First-principles data

We ran hybrid DFT (HSE06) on the point defect Cd(Hf) in t-HfO₂ (remark: the host's gap may be too narrow) and found that its (-2/0) transition level above the valence band is 1.57 eV and its (-2/0) transition level below the conduction band is 4.77 eV.
When the reaction O-Mn(EtCp)* + NH3 → O-Mn(NH2)* + EtCpH (co-reactant's ligand exchange; following O-H* + Mn(EtCp)2 → O-Mn(EtCp)* + EtCpH; the grafted Mn is bonded to one O and one OH of the surface) on α-cristobalite SiO2(101) with 4.9 single silanols per nm² (1.63 nm² cell) is calculated with RPBE//r²SCAN+rVV10 (remark: not checked against measurements; other bonds change too), the reaction energy after desorption of the gaseous product, relative to the separated reactants is -0.63 eV, the E_rxn with the gaseous product still adsorbed, relative to the separated reactants is -0.70 eV and the desorption energy of the gas-phase product is 0.07 eV.